{"formula": "rhombohedral RuNiCu2", "sg": "R3m", "xc": "DFT (PBE)", "volume [Å³ per atom]": 12.3}
{"formula": "příbramite (CuSbSe2)", "sg": "Pnma", "case": "+1.2% biaxial strain in the (010) plane", "xc": "DFT (PBE)", "volume [Å³ per atom]": 25.0}
{"formula": "hexagonal Hf9Mo3CrGa", "sg": "P63/mmc", "xc": "DFT (PBE)", "volume [Å³ per atom]": 19.8}
{"formula": "SnSi3O8", "sg": "C2", "case": "+1% uniaxial strain along [001]", "xc": "DFT-LDA", "volume [Å³ per atom]": 14.5}